First-principles data

compound  space group  system  method  V/N [Å3/atom]
Na$_5$InF$_8$  R$\bar{3}$m  starting from the R$\bar{3}$m structure  DFT-r2SCAN  14.6
MgZrAg  P4/nmm  -  PET-OMat-S (machine-learned potential)  20.8